Computed values

## the gas-phase dissociative ionization e⁻ + CI4 → CI3 + I⁺ + 2 e⁻
CCSD(T)//ωB97X-D3(BJ) results
thermochemical onset at 0 K: 11.80 eV